[DFT (PBEsol)] Si(001)-(2×1) surface terminated with hydrogen except at the reaction site, band of the Si-H stretch of SiH bonded to Ge and two Si (one mode per cell) at the reacting site after the step Cl* + H* → HCl(g) (with one atom from each of two neighbouring top atoms that aren't dimerised (SiH-Cl and GeH-H); each site atom also has an outer H), lateral cell size 2.4 nm² (remark: the product may have lower forms): mean length of the stretching bonds = 1.506 Å
[rev-vdW-DF2] amorphous SiO2 with 4.1 OH per nm², band of the Si-O stretch of OH bonded to Si (mixed with the motion of the slab's own bonds; the higher in wavenumber of 2 such; 2 modes per cell) at the reacting site after the step O-H* + Hf(NEtMe)4 → O-Hf(NEtMe)3* + HNEtMe, 1.5 nm² cell (remark: one small patch, and a learned potential made the glass; the product may have lower forms): mean length of the stretching bonds = 1.620 Å